| Formula | Symmetry | Theory | Result | experiment |
|---|---|---|---|---|
| CuScO₂ | Pna2₁, no. 33 | r²SCAN | D_calc 4.57 g/cm³; energy relative to competing phases 312 meV atom⁻¹; E_coh 5.69 eV atom⁻¹ | - |
| KCd₂AlTe₄ | Pmn2₁, no. 31 | r²SCAN | D_calc 4.50 g/cm³; energy relative to competing phases 75 meV atom⁻¹; E_coh 2.65 eV atom⁻¹ | - |
| BPH₄ | P3₁, no. 144 | r²SCAN+rVV10 | D_calc 1.11 g/cm³; energy relative to competing phases 14 meV atom⁻¹; E_coh 3.36 eV atom⁻¹ | - |
| Mg₁₀N | C2/m, no. 12 | r²SCAN | D_calc 1.90 g/cm³; energy relative to competing phases 86 meV atom⁻¹; E_coh 2.11 eV atom⁻¹; DOS(EF) 0.32 per eV per atom | - |
| Zr₄N₅ | I4/m, no. 87 | r²SCAN | D_calc 6.15 g/cm³; energy relative to competing phases 56 meV atom⁻¹; E_coh 6.97 eV atom⁻¹; DOS(EF) 0.19 per eV per atom | - |
| MgNb₆O₁₆ | P1, no. 1 | r²SCAN | D_calc 5.06 g/cm³; energy relative to competing phases 72 meV atom⁻¹; E_coh 6.57 eV atom⁻¹ | - |
| RbBaSb | F4̄3m, no. 216 | r²SCAN | D_calc 4.26 g/cm³; energy relative to competing phases 275 meV atom⁻¹; E_coh 2.50 eV atom⁻¹ | - |
| BaCu₁₄O₈ | F222, no. 22 | r²SCAN+U | D_calc 5.86 g/cm³; energy relative to competing phases 27 meV atom⁻¹ | - |
| CsAlO₂ | I4₁/amd, no. 141 | r²SCAN | D_calc 3.95 g/cm³; energy relative to competing phases 122 meV atom⁻¹; E_coh 5.14 eV atom⁻¹ | - |
| TlPbAl₃SiO₈ | Pc, no. 7 | r²SCAN | D_calc 5.31 g/cm³; E_coh 5.78 eV atom⁻¹ | - |
| Ba₃LaPd₃Si₂₀ | Pm3̄n, no. 223 | r²SCAN | D_calc 4.30 g/cm³; energy relative to competing phases 19 meV atom⁻¹; E_coh 4.65 eV atom⁻¹; DOS(EF) 0.19 per eV per atom | - |
| RuAs2 | Cmce | rev-vdW-DF2 | D_calc 8.31 g/cm³; DOS(EF) 0.223 per eV per atom | RuAs2 (loellingite, Pnnm): density = 8.364 g/cm³ (298 K) |
| chalcopyrite ZnGeAs₂ | I4̄2d, no. 122 | r²SCAN+rVV10 | D_calc 5.37 g/cm³; energy relative to competing phases -65 meV atom⁻¹; E_coh 3.18 eV atom⁻¹ | density = 5.32 g/cm³ (chalcopyrite) |
| CaCo₂GeO₆ | C2/m, no. 12 | r²SCAN | D_calc 4.78 g/cm³; energy relative to competing phases -12 meV atom⁻¹; E_coh 5.19 eV atom⁻¹ | - |
| CoSnTa2O8 | Cmmm | r²SCAN+U | D_calc 7.93 g/cm³; energy relative to competing phases 28 meV atom⁻¹ | - |
| MgSnAsP | I2₁2₁2₁, no. 24 | r²SCAN+rVV10 | D_calc 3.97 g/cm³; energy relative to competing phases 3 meV atom⁻¹; E_coh 3.37 eV atom⁻¹ | - |
| Pa2Te | P4/nmm | r²SCAN+D4 | D_calc 12.61 g/cm³; energy relative to competing phases 233 meV atom⁻¹; DOS(EF) 1.33 per eV per atom | - |
| Re₈RuOs | Amm2, no. 38 | r²SCAN | D_calc 20.40 g/cm³; energy relative to competing phases 12 meV atom⁻¹; E_coh 7.51 eV atom⁻¹; DOS(EF) 0.78 per eV per atom | - |
| La4Rh3 | I-43d | r²SCAN | D_calc 7.90 g/cm³; E_coh 5.31 eV atom⁻¹; DOS(EF) 0.731 per eV per atom | - |
| KCd₄P₃ | R3̄m, no. 166 | r²SCAN+rVV10 | D_calc 5.02 g/cm³; energy relative to competing phases -32 meV atom⁻¹; E_coh 2.40 eV atom⁻¹ | - |
| RuIr₄Te₆Se₄ | C2/m, no. 12 | r²SCAN+rVV10 | D_calc 9.62 g/cm³; energy relative to competing phases 38 meV atom⁻¹; E_coh 4.56 eV atom⁻¹ | - |
| Li₂VHO₂ | P3̄m1, no. 164 | r²SCAN | D_calc 3.13 g/cm³; energy relative to competing phases 6 meV atom⁻¹; E_coh 4.49 eV atom⁻¹ | - |
| Sn(NH3)ICl | P-1 | rev-vdW-DF2 | D_calc 3.67 g/cm³; energy relative to competing phases -8 meV atom⁻¹ | - |
| Hf₃CoRh₂Bi₃ | I4̄m2, no. 119 | r²SCAN | D_calc 12.59 g/cm³; energy relative to competing phases 9 meV atom⁻¹; E_coh 5.20 eV atom⁻¹ | - |